First-principles data

According to revTPSS, CuHgSe$_{2}$O$_{6}$ (P2$_{1}$/c, no. 14) has a calculated E$_{g}$^dir of 1.22 eV.
At the r2SCANh level, KAsSe$_{2}$ (Cc, no. 9) shows a calculated E$_{g}$^dir of 2.48 eV.